Computed values

| Compound | Symmetry | Functional | Pugh ratio (K/G) | v_l [km/s] | Shear wave velocity [km/s] | Average sound velocity [km/s] | Debye temperature θ_D [K] | Theoretical minimum κ_L [W/(m·K)] |
|---|---|---|---|---|---|---|---|---|
| P4 Sr5 | Cmce | r2SCAN+rVV10 | 1.64 | 4.77 | 2.77 | 3.07 | 303 | 0.63 |